Computed values

reaction Ru(acac)3* → Ru(CH3C(O)CHC(CH2)O)(acac)2* + H* on Ru(0001) precovered with 7.5 H per nm², 1.59 nm² cell, acac: acetylacetonate by optB88-vdW//rev-vdW-DF2 (remark: the same calculation in rev-vdW-DF2 missed its lab check on clean surfaces' barriers) → activation barrier relative to the adsorbed reactant 0.28 eV, TS energy shift, covered minus clean surface, gas-referenced 0.40 eV
C2H2(ads) → CHC(ads) + H(ads) on the Rh(211) surface by RPBE//rev-vdW-DF2 → activation barrier relative to the adsorbed reactant 0.20 eV, transition-state energy relative to the gas-phase reactant -2.05 eV